a Ge adatom on Pt(100) was studied in PBEsol (remark: not checked against measurements), where its adatom binding energy relative to the free atom (negative = bound) equals -6.690 eV.
one cobalt adatom on a 1×1 commensurate rhenium overlayer two atomic layers thick on Ru(0001) was studied in PBEsol (remark: the same calculation in r2SCAN+rVV10 missed its lab check on metal adatoms; the added element's arrangement is assumed), where its adatom binding energy relative to the free atom (negative = bound) equals -4.908 eV.
a single V adatom on Ni(111) was studied in RPBE (remark: the same calculation in r2SCAN+rVV10 missed its lab check on metal adatoms; functionals disagree on its spin), where its adatom binding energy relative to the free atom (negative = bound) equals -3.605 eV.
an isolated W adatom on a pseudomorphic Cu monolayer on Rh(111) was studied in r²SCAN+rVV10 (remark: this method missed its lab check on metal adatoms; the adatom is metastable, as it's lower once it enters or rearranges the surface; it's partly embedded in the top layer; the slab's magnetism may be an artefact; the added element's arrangement is assumed), where its adatom binding energy relative to the free atom (negative = bound) equals -5.182 eV.
a single Cl adatom on Cu(110) was studied in RPBE (remark: not checked against measurements), where its adatom binding energy relative to the free atom (negative = bound) equals -3.200 eV.
a single W adatom on Pt-substituted Al(111) (Pt in 1/4 of the top layer) was studied in r²SCAN+rVV10 (remark: this method missed its lab check on metal adatoms; the adatom is metastable, as it's lower once it enters or rearranges the surface; the added element's arrangement is assumed), where its adatom binding energy relative to the free atom (negative = bound) equals -3.448 eV.
an individual Mn atom on an uncovered InAs(110) substrate was studied in rev-vdW-DF2 (remark: the same calculation in r2SCAN+rVV10 missed its lab check on metal adatoms; the adatom is metastable, as it's lower once it enters or rearranges the surface), where its adatom binding energy relative to the free atom (negative = bound) equals -2.244 eV.
Within r²SCAN+rVV10, an isolated Ni adatom on F-covered Si(111) (F bound 1:1 to the top-layer Si atoms) (remark: this method missed its lab check on metal adatoms; it lies within the top layers, so is no ordinary adatom; an idealized termination) is found to have an adatom binding energy relative to the free atom (negative = bound) of -4.084 eV.
Within rev-vdW-DF2, a single Ru adatom on bare monoclinic HfO2(-111) (remark: the same calculation in r2SCAN+rVV10 missed its lab check on metal adatoms; the adatom is metastable, as it's lower once it enters or rearranges the surface) is found to have an adatom binding energy relative to the free atom (negative = bound) of -3.086 eV.
Within rev-vdW-DF2, a single Al adatom on monolayer h-BN (remark: the same calculation in r2SCAN+rVV10 missed its lab check on metal adatoms) is found to have an adatom binding energy relative to the free atom (negative = bound) of -0.323 eV.
one hydrogen atom adsorbed on a 1T-phase SnS2 monolayer was studied in rev-vdW-DF2 (remark: not checked against measurements), where its adatom binding energy relative to the free atom (negative = bound) equals -1.780 eV.
a Cr adatom on Au(100) was studied in RPBE (remark: the same calculation in r2SCAN+rVV10 missed its lab check on metal adatoms), where its adatom binding energy relative to the free atom (negative = bound) equals -2.429 eV.